TM run on sodium hexafluorotantalate (Fm-3m, cubic) (remark: doubtful) finished: CBM effective mass = 6.80 m0
HSE06 hybrid DFT run on InAlS2 (C2/c) finished: CBM effective mass = 0.26 m0